DFT results

## otherwise H-terminated Si(110), reaction AsH2* + H* → AsH* + H2(g) (elimination from an adsorbed fragment; the group's H leaves with the other site's H) at two bonded surface atoms (Si-AsH2 and Si-H), A_cell = 1.25 nm²
r2SCAN+rVV10 results
zero-point correction to the activation barrier: -0.11 eV

## alpha-cristobalite SiO2 (101) surface, single silanol coverage 4.9 /nm², reaction O-SiH(NMe2)2* → O-SiH2(NMe2)* + MeN=CH2 (β-hydride elimination; following O-H* + SiH(NMe2)3 → O-SiH(NMe2)2* + HNMe2; the grafted Si is bonded to one O of the surface), in-plane supercell area 1.63 nm²
r2SCAN+rVV10 results
zero-point correction to the activation barrier: -0.13 eV
zero-point correction to the reaction energy (to the separated products): -0.18 eV